Nb2Ti3C5 (C2/m, no. 12), neutral niobium antisite on the titanium site (site 1 of 2), 30-atom cell, from the pure elements by PET-MAD-S 1.6 (machine-learned potential) → formation energy 0.73 eV
ordered Ga0.25Al0.75N (P-4m2, no. 115), neutral nitrogen monovacancy (next to 2 Al and 2 Ga), 32-atom cell, from the pure elements by PET-OMat-S (machine-learned potential) → formation energy 3.44 eV
AlSeAt (C2/m, no. 12), neutral astatine monovacancy, 36-atom cell, from the pure elements by rVV10 → formation energy 2.07 eV
ordered Hg0.75Zn0.25S (P-43m, no. 215), neutral mercury monovacancy, 32-atom cell, from the pure elements by DFT-r2SCAN → formation energy 2.66 eV
YTlGeBr6 (P312, no. 149), neutral thallium self-interstitial, 27-atom cell, from the pure elements by DFT-HSE06 → formation energy 1.63 eV
ScSb3Se6 (P1, no. 1), neutral selenium antisite on the antimony site (site 2 of 3), 30-atom cell, from the pure elements by DFT (LDA) (remark: doubtful: it includes the strain energy of another functional's geometry) → formation energy 1.66 eV
Sr3Ca3As4P2 (P-62m, no. 189), neutral phosphorus antisite on the arsenic site, 36-atom cell, from the pure elements by rSCAN (remark: doubtful: it includes the strain energy of another functional's geometry) → formation energy 0.06 eV
ZrFeGa5 (P4/mmm, no. 123), neutral gallium monovacancy (12-fold site), 28-atom cell, from the pure elements by r2SCAN+rVV10 → formation energy 0.97 eV
CsRbTe (P4/nmm, no. 129), neutral tellurium monovacancy, 24-atom cell, from the pure elements by SevenNet-0+D3(BJ) (machine-learned potential) → formation energy 1.59 eV
Ba6Ag5Ga (C2/m), neutral Ba vacancy (14-fold site), 24-atom cell, from the pure elements by r2SCAN+SOC (remark: doubtful: it includes the strain energy of another functional's geometry) → formation energy 0.90 eV
ordered In0.6Al0.4As (C2/m, no. 12), neutral indium monovacancy (site 2 of 2), 30-atom cell, from the pure elements by DFT (LDA) (remark: doubtful: it includes the strain energy of another functional's geometry) → formation energy 1.62 eV
NiIn2GeO6 (R3), neutral Ge-on-Ni antisite, 40-atom cell, from the pure elements by DFT-r2SCAN → formation energy 1.75 eV